Compound	Space group	Functional	Remark	Computed bandgap energy [eV]
SmThN2	R-3m	PBEsol	4f levels left out	0.0